Simulation summary

compound & symmetry & system & functional & r2SCAN+U energy of the highest occupied 4f state [eV] & lowest empty 4f level in r2SCAN+U [eV] \\
\hline
GdMgRuB$_6$ & Pbam & U: 5, valence: 3 & r2SCAN+U, with Gd³⁺ and U = 5 eV & -7.1 & 4.4 \\
GdYH$_2$O$_2$ & P$\bar{4}$m2 & U: 5, valence: 3 & r2SCAN+U, with Gd³⁺ and U = 5 eV & -5.3 & 6.3 \\
Dy6MgSc2HfS14 & P2/m & U: 5, valence: 3 & r2SCAN+U, with Dy³⁺ and U = 5 eV & -5.7 & 0.40 \\
NdZr$_3$F$_{15}$ & R3m & U: 5, valence: 3 & r2SCAN+U, with Nd³⁺ and U = 5 eV & -0.4 & 6.5 \\